Computed values

rVV10 run on ZnSb2Te (R3m, No. 160) finished: lowest Γ-point phonon frequency excluding acoustic modes (imaginary reported as negative) = 32.73 1/cm
PBEsol run on luzonite Cu3AsS4 finished: lowest Γ-point phonon frequency excluding acoustic modes (imaginary reported as negative) = 77.29 1/cm
r2SCAN run on InNi2Au (I-4m2, No. 119) finished: lowest Γ-point phonon frequency excluding acoustic modes (imaginary reported as negative) = 118.7 1/cm, e-ph resistivity at room temperature (I ∥ ab) = 10.56 μΩ·cm, ρph(300 K) along c = 6.046 μΩ·cm, λ = 0.183, electron mean free path λ (300 K) = 12.49 nm
PBEsol run on ordered CdS0.25Se0.75 (R3m, No. 160) finished: lowest Γ-point phonon frequency excluding acoustic modes (imaginary reported as negative) = 27.59 1/cm
Stillinger-Weber (force field) run on Zn2CdSTe2 (I-4m2, No. 119), uniaxial [001] strain of +1.5% finished: lowest Γ-point phonon frequency excluding acoustic modes (imaginary reported as negative) = 70.39 1/cm
r2SCAN run on CdHg3Te4 (R3m), at 1 GPa finished: lowest Γ-point phonon frequency excluding acoustic modes (imaginary reported as negative) = 16.73 1/cm
PET-OMAD-S+D3(BJ) (machine-learned potential) run on AlGa2In2Sb5 (Imm2, No. 44) finished: lowest Γ-point phonon frequency excluding acoustic modes (imaginary reported as negative) = 32.94 1/cm, lattice thermal conductivity (κxx + κyy + κzz)/3 at room temperature = 7.332 W/m-K, directionally averaged lattice thermal conductivity at room temperature without isotope scattering = 7.375 W/m-K
MACE-MPA-0 (machine-learned potential) run on Pd3Si (Pm-3m, No. 221) finished: lowest Γ-point phonon frequency excluding acoustic modes (imaginary reported as negative) = -60.24 1/cm